Compound; System; Theory; Remark; Reaction energy with each species adsorbed separately [eV]
decomposition of adsorbed BOC(CF3)(CHC(CF3)(O)) to adsorbed hexafluoroacetylacetonate and an adsorbed boron atom on Ir(211); hfac: hexafluoroacetylacetonate; RPBE//rev-vdW-DF2; not checked against measurements; -0.08